DFT results

silicon, carbon interstitial next to the hydrogen interstitial, charge 0, C1 symmetry, local vibrational mode: the 4th highest of 7 by DFT-r2SCAN → vibrational frequency in the harmonic approximation 823 cm^-1, harmonic wavenumber ν̃ with the defect's carbon-12 atom replaced by carbon-13 800 cm^-1, harmonic LVM frequency ω with one ³⁰Si instead of ²⁸Si at a distance of 1.83 Å from the defect C atom 819 cm^-1
alpha-quartz SiO2 (P3221), C on Si's site next to P on Si's site, charge +1, C1 symmetry, local vibrational mode: the 2nd highest of 4 by DFT-r2SCAN (remark: its lab check passed, but had no case like this) → vibrational frequency in the harmonic approximation 1505 cm^-1, harmonic wavenumber ν̃ with the defect's carbon-12 atom replaced by carbon-13 1466 cm^-1